crystal & space group & system & method & remark & surface energy [J/m2] \\
\hline
WInO$_{4}$(010) slab & Cmmm & 3.5 Å thick & r2SCAN+rVV10 & - & 1.0 \\
LaPdGa$_{2}$Si(100) slab & Imm2 & 12.5 Å thick & optB88-vdW & doubtful: it includes the strain energy of another functional's geometry & 1.2 \\
WPd8 & I4/mmm & (100) surface, 8.2 Å film & PBEsol & - & 2.1 \\
SrCuBi & P63/mmc & (11-20) surface, 4.6 Å film & HSE06 & doubtful: it includes the strain energy of another functional's geometry & 0.6 \\
Ta2Ru & P4/mmm & (110) surface, 4.5 Å film & r2SCAN+D3(BJ) & - & 3.0 \\
NaO(010) slab & Immm & 12.1 Å thick & PBEsol & - & 0.5 \\
VNi$_{2}$Zn(110) slab & P4/mmm & 5.4 Å thick & mBEEF & doubtful: it includes the strain energy of another functional's geometry & 2.2 \\
Rh$_{2}$MoO$_{6}$(001) slab & P4$_{2}$/mnm & 4.5 Å thick & HSE06 & doubtful: it includes the strain energy of another functional's geometry & 1.9 \\